Computed values

| crystal | symmetry | system | method | remark | result |
|---|---|---|---|---|---|
| α-quartz GeO2 | P3121 | Ga on Ge's site | HSE06 | not converged with the cell's size; the host's gap may be too narrow; not checked against measurements | transition level above valence band (+3/0) 1.57 eV; transition level below conduction band (+3/0) 4.29 eV |
| dissociative electron attachment to gas-phase HNCO forming NH⁻ and CO | - | parent molecule: isocyanic acid | CCSD(T)//ωB97X-D3(BJ) | not checked against measurements | thermochemical threshold energy at 0 K 3.32 eV |
| HCl/AlN(10-10) (4.3 molecules nm⁻² adsorbed on the clean surface) | - | 0.93 nm² surface cell | HSE06//r²SCAN+rVV10 | - | highest occupied level of the slab's upper half (relative to vacuum) -8.06 eV; lowest unoccupied level of the slab's upper half (relative to vacuum) -3.00 eV |
| two-atom system of uncharged Al and Tl in free space | - | lowest-energy electronic solution found, vs. two non-interacting atoms | scalar-relativistic Hartree-Fock | not checked against measurements | interaction energy (0.25 Å apart) 9887.6 eV; interaction energy (0.3 Å apart) 6353.6 eV; interaction energy (0.35 Å apart) 4289.9 eV; interaction energy (0.4 Å apart) 3000.4 eV; interaction energy (0.45 Å apart) 2143.4 eV; interaction energy (0.5 Å apart) 1558.5 eV |
| NaCl-type GaN with 8.33% Mg and 8.33% Ti substitution on the cation sublattice | - | relaxed lattice parameters and positions (zero stress), one Ga40Mg4Ti4N48 SQS, no configurational averaging | HSE06 on r²SCAN+rVV10 geometries | this method missed its lab check | theoretical band gap (counting any defect levels) 2.61 eV |
| gaseous chlorodimethylaluminium (AlMe2Cl) | - | Al atom (bonded to 2 C and Cl), isolated molecule | RPBE ΔSCF on r²SCAN+rVV10 geometries | its lab check passed, but lacked some of these elements; its calibration, in a metal, may not carry over | core-level Al 2p3/2 binding energy (from the vacuum level, calibrated to one measured line) 80.34 eV |
| NaCl-type Al0.67Sc0.33N with Si on 12.5% of cation sites, compensated by 4.17% cation-site vacancies | - | relaxed lattice parameters and positions (zero stress), one Al24Sc16Si6N48 SQS, no configurational averaging | r²SCAN+rVV10 | not checked against measurements | lattice constant a 4.199 Å |
| Al3Sc | #221 | manganese diffusion via vacancies, on the Al sublattice, in a pair with one Al vacancy | optB86b-vdW on r²SCAN geometries | - | magnetic moment of Mn (at the transition state) 3.20 μB |
| V_O near the a-HfO2/a-InGaZn4O7 interface | - | 2.9 Å into the amorphous InGaZn4O7 from interface 2, total charge 0, reaction: the O vacancy + H2 → 2 H on its cations | HISS + transition-state theory with a kT/h prefactor | one path at one site in one model; the reactants have a lower arrangement; not checked against measurements | log10 of the zero-point-corrected forward rate per second (at 125 °C) 7.3; log10 of the zero-point-corrected forward rate per second (at 400 °C) 9.8 |
| Ti(NH)I2* dissociation into TiI2* and NH* on the N/Ti-terminated TiN(100) surface | - | - | optB88-vdW//rev-vdW-DF2 | this method puts whole depositions too far uphill | reaction energy (each species adsorbed separately) 2.01 eV |
| atomic F adsorbed on Ni/Si-terminated NiSi(010) (axes b < a < c) | - | - | detailed balance with unit sticking on r²SCAN+rVV10//rev-vdW-DF2 | the same calculation in rev-vdW-DF2 missed its lab check on binding energies | log10 of the desorption rate constant in s⁻¹ (200 °C) -43.0; log10 of the desorption rate constant in s⁻¹ (300 °C) -33.0; log10 of the desorption rate constant in s⁻¹ (400 °C) -25.9 |
| gas-phase dissociative ionization e⁻ + Si(NMe2)3(OH) → Si(NMe2)3 + OH⁺ + 2 e⁻ | - | - | ωB97M-V//ωB97X-D3(BJ) | not checked against measurements | thermochemical threshold energy at 0 K 18.77 eV |
| amorphous In-Ga-Zn-O (In:Ga:Zn = 5:1:3) | - | O atom (bonded to 3 In and 1 Zn; 2.58 Å from the defect) at interstitial H (charge -1; as a hydroxyl; nearest metals Zn at 2.4 Å, Zn at 2.5 Å, In at 2.5 Å, In at 2.9 Å and In at 3.3 Å) | HSE06 on r²SCAN geometries | such values missed their lab check; a learned potential made the glass; it may ionize in a larger cell; metals trap two of the electrons, and in HSE06 such forms are almost never as stable as charge +1; includes a lasting rearrangement of the glass | quadrupole coupling C_Q of ¹⁷O -1.44 MHz |
| transition state of the gas-phase oxidative addition RhCp + H2O → RhHCp(OH) | - | along the triplet reaction path | ωB97X-D3(BJ) | - | O-H distance (breaking bond) 1.48 Å; O-H Mayer bond order (breaking bond) 0.34; Rh-O distance (forming bond) 2.03 Å; Rh-O Mayer bond order (forming bond) 0.60; Rh-H distance (forming bond) 1.58 Å; Rh-H Mayer bond order (forming bond) 0.63 |
| the gas-phase dissociation PtCl(CO)2⁺ → PtCl(CO) + CO⁺ | - | - | ωB97M-V//ωB97X-D3(BJ) | not checked against measurements | dissociation energy at 0 K 6.58 eV |
| Ru(0001) slab with an ordered (2×2) overlayer of O adatoms in threefold hcp positions (¼ monolayer) | - | surface O atom (bonded to 2 Ru, and to Si of the adsorbate; 0.6 Å above the adsorbate-free surface's top heavy atom) beside intact adsorbed SiCl2, adsorbed at a surface density of 0.99 × 10¹⁴ per cm² | r²SCAN on r²SCAN+rVV10 geometries | a bond of the surface opens | Bader charge of O (ground state) -1.31 e; Bader charge of O (with the core hole, counting its charge) -0.87 e |
| gaseous ScCl3(PH3) | - | name: trichloro(phosphine)scandium | binary-encounter-Bethe (BEB) theory on Hartree-Fock orbitals with an ωB97M-V threshold | not checked against measurements; Hartree-Fock's electronic state may differ from DFT's | peak total electron-impact ionization cross section 16.7 Å²; electron energy at the peak of the ionization cross section 69 eV |
| [Ni(C2H4NO2)(OH)(H2O)3](aq) | - | octahedral, triplet, ligand bound by 1 amine N and 1 carboxyl O; ligand, in any protonation state: glycinate | ωB97M-V/SMD//B3LYP-D4 with 12 explicit outer waters | - | total intrinsic atomic orbital charge on the outer waters -0.14 e |
| amorphous Al2O3 with 7.2 OH per nm² | - | reaction [C4H4N]* + MoCl5 → Cl* + [C4H4N]MoCl4 at a full inhibitor layer of pyrrole (bound by pyrrole + OH* → C4H4N* + H2O; 2.7 per nm²), less one molecule per cell,, 1.11 nm² cell, gas at 10 Pa | transition-state theory on rev-vdW-DF2//r²SCAN+rVV10 | not checked against measurements; from a constrained structure, not a true saddle; in the adsorbed product the ligand only bridges to the surface; one patch of a glass that a learned potential made; the slab has a lower form; with estimated vibrations | log10 of the net rate per site in s⁻¹, ignoring competing reactions (250 °C) 4.1; log10 of the net rate per site in s⁻¹, ignoring competing reactions (400 °C) 4.1; log10 of the net rate per site in s⁻¹, ignoring competing reactions (550 °C) 3.9 |
| splitting of Co(CO)3(NO)* into Co(CO)2(NO)* and CO* on the CoSi2(111) surface with silicon as the outermost layer | - | - | RPBE//rev-vdW-DF2 | the saddle is mainly another motion than the bond's breaking; a reactant or product has no intact minimum; the reactant is unbound in this method, so this means little | activation barrier from the adsorbed reactant 0.92 eV |
| transition state for F diffusion into Al/Rh-terminated RhAl(110) | - | 1.3 F atoms/nm², between its most stable site on the surface and that 2.15 to 4.3 Å deep | rev-vdW-DF2 | - | vibrational frequency of F in the fixed host (lower of two modes across the path) 346 cm⁻¹; vibrational frequency of F in the fixed host (higher of two modes across the path) 493 cm⁻¹ |
| 4H-SiC | - | F_C–P_Si, 4H polytype, charge +1, spin 1/2, on the hexagonal site of Si and the quasi-cubic site of C, about C1 symmetry, nucleus: Si with 3 C at 1.86 to 1.88 Å, with the most spin | HSE06 | - | net spin on the atom (in its Voronoi cell) 0.434 electrons; net s spin on the atom (in its PAW sphere) 0.048 electrons; net p spin on the atom (in its PAW sphere) 0.181 electrons |
| amorphous In-Ga-Zn-O (In:Ga:Zn = 2:1:1) | - | O atom (neighbours Zn at 1.93 Å (which has 4 O), Zn at 1.95 Å (4 O), In at 2.14 Å (6 O), Ga at 2.16 Å (5 O); 3.12 Å from the defect) at an O vacancy (charge 0; the missing O was bonded to 1 Ga and 2 Zn; nearest metals Ga at 1.6 Å, Zn at 1.6 Å, Zn at 2.8 Å, Zn at 3.0 Å and Zn at 3.3 Å) | HSE06 ΔSCF on r²SCAN geometries | not checked against measurements; a learned potential made the glass | core-level O 1s binding-energy shift (relative to its element's mean in the defect-free film) -0.17 eV |
| Si-O scission by H2PO4⁻(aq) in Si(CH3)3-OSi(OH)3 (silylated oxide/low-k cluster model) | - | 3 extra explicit H2O, [etchant] = 1 M, direct route, no adduct | ωB97M-V/SMD//B3LYP-D4 | this method missed its lab check; the change with temperature is unreliable | Gibbs energy barrier at 80 °C (largest rise from the reactants or any minimum reached first) 124.6 kJ/mol; log10 of the Eyring rate per bond in s⁻¹ (80 °C, 1 mol/L of etchant) -5.6; Gibbs energy barrier at 160 °C (largest rise from the reactants or any minimum reached first) 140.4 kJ/mol; log10 of the Eyring rate per bond in s⁻¹ (160 °C, 1 mol/L of etchant) -4.0 |
| gas-phase reaction ZnBr2 + H2S → ZnBr(SH) + HBr | - | - | ωB97M(2)//PBE0-D3(BJ) | not checked against measurements | reaction enthalpy at 298 K 49.2 kJ/mol |
| a-In-Ga-O (cation ratio In:Ga = 2:1) | - | O atom (bonded to 3 In; 3.02 Å from the defect) at interstitial H (charge -1; as H on metal; nearest metals In at 1.9 Å, Ga at 2.4 Å, In at 2.6 Å, Ga at 2.9 Å and In at 3.0 Å) | LAK on r²SCAN geometries | such values missed their lab check; a learned potential made the glass; usually not the lowest form at this charge | quadrupole coupling C_Q of ¹⁷O -2.22 MHz |
| surface-bound CH2CHCHC on aluminum-terminated Al3Ti(110) | - | - | rev-vdW-DF2 | - | net Bader charge on the adsorbate -2.35 e; work function change on adsorption (one adsorbate per 1.4 nm²) -0.15 eV; highest harmonic wavenumber of the adsorbate 3104 cm-1 |
| ZnInGaO4 | #160 | B_In, ordered structural model, 1×10²⁰ neutral defects per cm³, boron displaced from the lattice site on relaxation, like an interstitial with an adjacent vacancy | PBEsol (partly with r²SCAN force constants) + T-matrix and Boltzmann transport | the same calculation in r2SCAN missed its lab check; the real, disordered material conducts heat much less well | mean phonon-defect scattering rate from the mass change alone (0.5 THz) 0.013 ns⁻¹; mean phonon-defect scattering rate from the mass change alone (1 THz) 0.19 ns⁻¹; mean phonon-defect scattering rate from the mass change alone (1.5 THz) 0.96 ns⁻¹; mean phonon-defect scattering rate from the mass change alone (2 THz) 1.9 ns⁻¹; mean phonon-defect scattering rate from the mass change alone (3 THz) 11 ns⁻¹; mean phonon-defect scattering rate from the mass change alone (4 THz) 30 ns⁻¹ |
| Pca2_1 HfO2:(Y,Si) with 12.5% Y and 6.25% Si on the cation sublattice and 3.12% charge-compensating V_O on the O sublattice | - | relaxed lattice parameters and positions (zero stress), one Hf26Y4Si2O62 SQS, no configurational averaging | LDA | - | mean static permittivity (at fixed strain) 24.6; static permittivity along the long axis a (at fixed strain) 19.1; static permittivity along b (at fixed strain) 24.3; static permittivity along the polar axis c (at fixed strain) 30.4 |
| polar orthorhombic (Pca21) Hf0.5Zr0.5O2 with Y on 6.25% of the cation sites and compensating vacancies on 1.56% of the O sites | - | ε = +1% (biaxial), (001) film, Hf15Zr15Y2O63 SQS supercell, uniform P reversal, spacer and polar layers trading places | r²SCAN+rVV10 | this method missed its lab check; real films switch at far lower fields | intrinsic coercive field from the path's steepest slope (forward) 15.5 MV/cm; intrinsic coercive field from the path's steepest slope (backward) 20.7 MV/cm |
| two-atom system of uncharged Cl and Cr in free space | - | lowest-lying state found, central collision (b = 0), energy in the centre-of-mass frame | scalar-relativistic Hartree-Fock | not checked against measurements | distance of closest approach (at 1000 eV) 0.4721 Å; distance of closest approach (at 3000 eV) 0.3116 Å |
| anatase cell of 8 TiO2 units in which phosphorus replaces 1 of the titanium atoms and nitrogen replaces 1 of the oxygen atoms | - | energetically preferred among sampled configurations, mechanically free, P1 structure, axes a ≤ b of the anatase parent cell | r²SCAN+rVV10 | not checked against measurements; includes local shifts around the defects | mean polar displacement of Ti along a 0.070 Å; mean polar displacement of Ti along b 0.008 Å; mean polar displacement of Ti along c 0.046 Å |